DFT results

HISS run on Sb_Ge at a Ge dangling bond with two Ge and one O back-bonds near the Ge(001)/GeO2 interface, z = 0.8 Å into Ge, with z = 0 at interface 1 (remark: one site in one model; not checked against measurements) finished: passivation reaction energy (negative if exothermic) exchanging atoms with rhombohedral Sb and Ge (Fermi level at mid-gap of Ge) = -0.53 eV